{"compound": "LiI", "space_group": "Fm-3m", "system": "at 1 GPa", "method": "GGA-PBEsol", "⟨ε_∞⟩": 4.465, "isotropically averaged refractive index n(λ → ∞)": 2.113, "Δn (n_e − n_o)": 0.000, "experimental value": "LiI (Fm-3m) at ambient pressure: electronic permittivity = 3.8, refractive index = 1.955 (at 589 nm, 298 K)"}
{"compound": "TaZrS3Te", "space_group": "P3m1", "method": "LDA", "density of electronic states g(E) within roughly 0.2 eV on either side of the Fermi level [states/eV per atom]": 0.784}